First-principles data

We ran TASK on interstitial O near the a-Al2O3/a-InGaZn4O7 interface (5.7 Å into the amorphous InGaZn4O7 from interface 1, bonded to 1 Ga + 2 Zn at charge +1, bonded to 3 Ga at charge -2) (remark: one site in one model; shallow levels aren't counted; includes a wider rearrangement of the stack; the defect moves or rebonds away from this site; its depth differs with its charge) and found that its q(E_F = E_VBM), a-InGaZn4O7 is 1 e and its q(E_F = E_CBM), a-InGaZn4O7 is -2 e.